DFT results

crystal  functional  depth of the first electron [eV]  relaxation energy of the first electron [eV]  optical depth of the first electron [eV]  binding energy [eV]
defect complex of a threefold-coordinated vacancy and an adjacent aluminum impurity in HfO2 at Δμ(O) = −2 eV  VASP (PBEsol, Makov-Payne)  0.746  1.03  1.78  1.27